Simulation summary

According to DFT (PBEsol), H_i (q = 0) in Zr5Ti3N4 (space group Pmm2) (36-atom host supercell) has a DOS within ~0.4 eV of E_F of 0.518 states/eV per atom.